Q: What does r2SCAN+rVV10 on r2SCAN geometries give for cleavage along a (111) plane doped with Mo at Al sites in aluminum in Fm3̄m, cubic (3.63 Mo per nm² or 1 per 4 primitive cells of the plane, neutral cell, cut between atomic planes 2.30 Å apart) (remark: not checked against measurements)?
A: The relaxed cleavage energy (sum over both faces) is 2.49 J/m^2.

Q: What does RPBE on rescaled PBEsol geometries give for cleavage along a (0001) plane doped with Sn at Co sites in cobalt in P6₃/mmc, hexagonal (4.78 Sn per nm² or 1 per 4 primitive cells of the plane, neutral cell, cut between atomic planes 1.98 Å apart) (remark: not checked against measurements)?
A: The relaxed cleavage energy (sum over both faces) is 2.27 J/m^2.